## isolated neutral Nb–Re atom pair, head-on impact, CM-frame energies, lowest electronic state obtained
scalar-relativistic Hartree-Fock results
remark: not checked against measurements
distance of closest approach (at 300 eV): 0.943 Å
distance of closest approach (at 1000 eV): 0.711 Å
distance of closest approach (at 3000 eV): 0.523 Å

## reduced-density amorphous InGaZnO4 (ρ = 5.24 g cm⁻³), O atom (neighbours Ga at 1.96 Å (which has 5 O), In at 2.07 Å (5 O), In at 2.08 Å (4 O); 3.39 Å from the defect) at an O vacancy (charge +1; the missing O was bonded to 2 In and 1 Ga; nearest metals In at 1.9 Å, In at 2.0 Å, Ga at 2.1 Å, Ga at 2.9 Å and In at 3.5 Å)
LAK on r2SCAN geometries results
remark: not checked against measurements; a learned potential made the glass; this form is never the stable one in HSE06
isotropic ¹⁷O hyperfine coupling: -66.3 MHz
principal ¹⁷O hyperfine value (smallest in size): -55.2 MHz
principal ¹⁷O hyperfine value (middle in size): -55.7 MHz
principal ¹⁷O hyperfine value (largest in size): -87.9 MHz

## the reaction Al(acac)(CH3)* → Al(acac)* + CH3* on Al/Ni-terminated NiAl(110), acac: acetylacetonate
harmonic transition-state theory on RPBE//rev-vdW-DF2 results
log10 of the forward rate constant in s⁻¹ (200 °C): 2.1
log10 of the forward rate constant in s⁻¹ (300 °C): 3.8
log10 of the forward rate constant in s⁻¹ (400 °C): 5.1
log10 of the backward rate constant in s⁻¹ (300 °C, per site at unit coverages): 8.8

## Ga2O3 (amorphous), H atom (of a hydroxyl; nearest O at 0.968 and 2.42 Å; its O has Ga at 1.92 Å (which has 4 O), Ga at 1.93 Å (5 O)) at interstitial H (charge +1; as a hydroxyl; nearest metals Ga at 2.5 Å, Ga at 2.6 Å, Ga at 2.9 Å, Ga at 3.0 Å and Ga at 3.3 Å)
DFT (r2SCAN) results
remark: such values missed their lab check, which had only other elements; a learned potential made the glass
quadrupole coupling C_Q of ²H: 0.289 MHz
field-gradient asymmetry η: 0.07